Formula & Space group & Case & Method & Result \\
\hline
ordered PbZr$_{0.2}$Ti$_{0.8}$O$_3$ & Cmm2 & - & r2SCAN+U & crystallographic density D$_x$ 7.74 g/cm^3; decomposition energy (negative if stable) 10 meV per atom \\
Ti2AlGe3 & Amm2 & (115) surface & r2SCAN & E$_{surf}$ 1.42 J/m2 \\